Computed values

Task: estimate the MACE-MPA-0 (machine-learned potential) result for a neutral germanium-site vacancy (next to 1 Ge and 4 Ru) in Ca2Ru3CoGe4 in P-4m2, #115 (30-atom cell, from the pure elements).
Answer: E_form 2.97 eV

Q: What does r²SCAN give for the (100) surface of AuAg2In in I4/mmm (4.1 Å film) (remark: doubtful)?
A: The vacuum work function is 4.19 eV.

Q: What does PBEsol give for the (100) surface of Al3PAs2 in I-4m2 (4.0 Å film)?
A: The conduction band minimum below the vacuum level is 3.82 eV.

Task: estimate the BEEF-vdW result for the CuZnBi (1 1 0) surface in F-43m, #216 (10.9 Å film).
Answer: D(E) averaged from about 0.2 eV below to about 0.2 eV above EF 0.392 states/eV per atom

Task: estimate the SOGGA result for a neutral lead-site vacancy (site 1 of 2) in Mg2Pb2SnS5 in R3m, #160 (30-atom cell, from the pure elements) (remark: doubtful: it includes the strain energy of another functional's geometry).
Answer: E_form 1.37 eV

Q: What does r²SCAN give for B20 PdGa?
A: The a-axis length is 4.904 Å.
As measured, it has a = 4.88 Å (FeSi type (B20)).

Q: What does PBEsol give for a neutral Ti-on-La antisite in LaYTiO5 in P1 (32-atom cell, from the pure elements)?
A: The E_form is 1.39 eV.

Task: estimate the PBEsol result for the neutral boron self-interstitial in ScV2B6 in P6/mmm, #191 (27-atom cell).
Answer: D(E) averaged from about 0.4 eV below to about 0.4 eV above EF 0.324 states/eV per atom